PBE+D3(BJ) run on W2Ta2O11 (R-3m, rhombohedral) finished: K_0 = 52 GPa
DFT-LDA run on thallium indium disulfide (I222, orthorhombic) (remark: doubtful: it includes the strain energy of another functional's geometry) finished: excess enthalpy over a mechanical mixture of I4/mcm TlS and I4/mcm InS = 0.944 meV per atom
GGA-PBEsol run on Al2NP (R3m), neutral P-on-Al antisite (4-fold site), 28-atom cell finished: total magnetic moment per cell = 0.099 Bohr magnetons, max. atomic spin moment m_s = 0.002 Bohr magnetons
r2SCAN+D4 run on Ga3InSeS3 (P3m1, trigonal), P_Se, substituted fraction x = 1/4 finished: total magnetic moment per cell = 1 Bohr magnetons, max. atomic spin moment m_s = 0.204 Bohr magnetons
PBE+D3(BJ) run on SnGe3 (P3m1, trigonal), Sb_Ge (next to 1 Ge and 3 Sn), substituted fraction x = 1/27 finished: density of states N(E) averaged over approximately E_F ± 0.4 eV = 0.151 states/eV per atom
GGA-PBE run on Pd2Zn3Ca (Cmmm, orthorhombic) finished: mean interatomic distance between zinc and its 6 nearest neighbouring atoms = 2.614 Å
WC run on B2 NiAl (Pm-3m), (110) surface, 4.0 Å film finished: calculated E_gap = 0.00 eV [measured: bulk NiAl (CsCl structure, Pm-3m): band gap = 0 eV (metallic, no gap)]
SevenNet-l3i5 (machine-learned potential) run on Sn4La2NaKO12 (Pmm2, orthorhombic) finished: formation enthalpy = -2.12 eV atom⁻¹
SevenNet-l3i5+D3(BJ) (machine-learned potential) run on ScSbSe2Te (R3m, rhombohedral) finished: arithmetic mean of the Voigt and Reuss shear moduli = 15.39 GPa, VRH Young's modulus = 40.71 GPa, elastic stiffness constant C11 = 64.12 GPa, elastic stiffness constant C12 = 26.46 GPa, elastic stiffness constant C13 = 28.73 GPa, elastic stiffness constant C33 = 49.75 GPa
GGA-PBEsol run on SnNaS2(11-20) slab (R-3m, rhombohedral), 7.7 Å thin film finished: IP = 4.88 eV
rev-vdW-DF2 run on hafnium silicon telluride, Br_Te in a sheet, at an equibiaxial in-plane strain of +0.5%, 1 of every 8 replaced (remark: doubtful: it includes the strain energy of another functional's geometry) finished: substitution energy = -0.72 eV
PBE+D3(BJ) run on BiSb3Se3Te3 (Cm, monoclinic), isolated sheet, number of layers: 2 finished: electron affinity = 4.75 eV
PBE+D3 run on sodium orthoantimonate (P2/c, monoclinic) finished: calculated E_gap = 2.16 eV
PBEsol+D3(BJ) run on stishovite (SiO2) (P42/mnm), N substituting for O, 25% N finished: total magnetic moment per cell = 0.966 Bohr magnetons, max. atomic spin moment m_s = 0.542 Bohr magnetons
GGA-PBEsol run on Hf6C5(110) slab (C2/m, monoclinic), 14.0 Å thin film finished: surface energy per unit area = 2.95 J m-2
GGA-PBE run on TiZrPbSrO6 (Pmm2, orthorhombic) finished: cell volume per atom = 13.9 A^3/atom